Simulation summary

amorphous-phase InGaZnO$_4$, Ga atom (bonded to 4 O; 3.30 Å from the defect) at interstitial H (charge -1; as H on metal; nearest metals Zn at 1.8 Å, In at 1.8 Å, In at 2.6 Å, In at 3.2 Å and Ga at 3.3 Å); LAK on r²SCAN geometries (remark: such values missed their lab check; a learned potential made the glass; usually not the lowest form at this charge; includes a lasting rearrangement of the glass); ⁷¹Ga quadrupolar coupling constant C_Q 22.0 MHz
amorphous SiO$_2$ with 4.1 OH/nm², reaction [C4H12NSi]* + Mo(cht)(CO)3 → [C4H12NSi]Mo(cht)(CO)2* + CO (Mo(cht)(CO)3 = tricarbonyl(cycloheptatriene)molybdenum) at a full inhibitor layer of bis(dimethylamino)dimethylsilane (bound by SiMe2(NMe2)2 + H* → SiC4H12N* + C2H7N; 2.1 per nm²), less one molecule per cell,, lateral cell area 1.45 nm², under 10 Pa of gas; transition-state theory on rev-vdW-DF2//r²SCAN+rVV10 (remark: not checked against measurements; a lower path may exist; from a constrained structure, not a true saddle; one patch of a glass that a learned potential made; the constraint may raise the top; the reference layer relaxed to a lower form; the slab has a lower form; with estimated vibrations); common logarithm of the net per-site reaction rate in s⁻¹ at 150 °C, competition from other reactions ignored -17.5; common logarithm of the net per-site reaction rate in s⁻¹ at 250 °C, competition from other reactions ignored -14.4; common logarithm of the net per-site reaction rate in s⁻¹ at 350 °C, competition from other reactions ignored -12.3
monoclinic hafnium(IV) oxide, point defect Cu$_{Hf}$, spin state with total moment 2 μB for defect charge -1 and 1 μB for defect charge -2, metastable form of the defect at charge -1; DFT (r2SCAN); mass-weighted lattice relaxation ΔQ between the -1 and -2 charge states 7.69 amu^½ Å; largest single-atom relaxation between charge states -1 and -2 0.81 angstrom
reaction Ru(dmpd)* + O* → Ru(CH3C(CH)CHC(CH2)CH3)* + OH* on Ru(10-15), dmpd: 2,4-dimethylpentadienyl; RPBE//rev-vdW-DF2; activation energy relative to the separately adsorbed reactants 1.92 eV
amorphous Al2O3 with 7.2 F per nm², ligand transfer F* + HCl → Cl* + HF, which hands Cl to a top Al atom (originally bonded to 2 O and 2 F), 1.11 nm² cell; transition-state theory on ωB97M-V//r²SCAN+rVV10 (remark: r2SCAN+rVV10 missed its lab check on barriers; a lower path may exist; one patch of a glass that a learned potential made; the barrier may be largely the molecule's release from another site; the products lie above the transition state; the surface is metastable, as it has a lower form); common logarithm of the reaction frequency per free site in s⁻¹ at 150 °C, gas supplied at 1 Torr -0.9; common logarithm of the reaction frequency per free site in s⁻¹ at 250 °C, gas supplied at 1 Torr -0.3; common logarithm of the reaction frequency per free site in s⁻¹ at 350 °C, gas supplied at 1 Torr 0.2; log10 of the rate constant (s⁻¹) from the adsorbed state at 150 °C 2.7; log10 of the rate constant (s⁻¹) from the adsorbed state at 250 °C 4.5; log10 of the rate constant (s⁻¹) from the adsorbed state at 350 °C 5.8
TiBr4 adsorbed on bare Si(100), with buckled dimers (p(2×2)), coverage 0.85 per nm², intact; HSE06-D3//r²SCAN+rVV10 (remark: the same calculation in r2SCAN+rVV10 missed its lab check; partly dissociated, with a bond stretched by over 18%; the gap nearly closes, so it's sensitive to the cell and method; at best metastable, as a reacted form is lower in r2SCAN+rVV10); electronic adsorption energy ΔE$_{ads}$, exothermic negative -2.93 eV